{"formula": "Cu1 Na2 O7 P2", "sg": "C2/c", "xc": "r²SCAN", "ΔE_f [eV/atom]": -2.2}
{"formula": "TlLuTe2", "sg": "R-3m", "xc": "r2SCAN+rVV10", "ΔE_f [eV/atom]": -1.2}
{"formula": "Br1 O1 Pr1", "sg": "P4/nmm", "xc": "r2SCAN+rVV10", "ΔE_f [eV/atom]": -3.2}
{"formula": "B3 F3 Li2 O4", "sg": "P2₁2₁2₁", "xc": "r²SCAN", "ΔE_f [eV/atom]": -2.8}
{"formula": "Au2 O16 S4 Sr1", "sg": "Fddd", "xc": "r²SCAN", "ΔE_f [eV/atom]": -1.4}
{"formula": "cubic Laves phase CePt₂", "xc": "r²SCAN", "ΔE_f [eV/atom]": -1.1}
{"formula": "BaNd₂O₄ (barium neodymium oxide)", "sg": "Pnma", "xc": "r²SCAN", "ΔE_f [eV/atom]": -3.4}
{"formula": "TlSn2(PO4)3", "sg": "R-3c", "xc": "r²SCAN", "ΔE_f [eV/atom]": -2.1}